Computed values

Crystal, Symmetry, Method, Remark, Mixing energy relative to SrNb₃O₆ and BaNb₃O₆ in the R3m structure [meV/atom]
ordered Ba₀.₅Sr₀.₅Nb₃O₆, No. 160, PBE, doubtful: it includes the strain energy of another functional's geometry, -4.292